We ran r2SCAN+D3(BJ)-ATM+SOC on tellurium disulfide (TeS₂) [C2] (remark: doubtful: the cell and its end members may not have kept one structure) and found that its energy of mixing from S and Te in the P3221 structure is 26.75 meV/atom. We ran HSE06+D3(BJ) on TeS [C2] (remark: doubtful: the cell and its end members may not have kept one structure) and found that its energy of mixing from S and Te in the P3221 structure is 54.31 meV/atom.